Calculated properties

[PBEsol] Ti2GaAl (space group Fm-3m) (remark: without LO-TO splitting): ω_max(Γ) = 298 cm⁻¹